Simulation summary

Task: estimate the DFT (r2SCAN) result for an In atom (bonded to 6 O; 3.57 Å from the defect) at interstitial H (charge -1; as H on metal; nearest metals Zn at 1.6 Å, Ga at 2.0 Å, Zn at 2.2 Å, Zn at 2.8 Å and Ga at 2.9 Å) in amorphous InGaZnO4 (cooled at 3 K/ps) (remark: such values missed their lab check, which had only other elements; a learned potential made the glass; usually not the lowest form at this charge).
Answer: nuclear quadrupole interaction constant C_Q(¹¹⁵In) 180 MHz and η (EFG) 0.43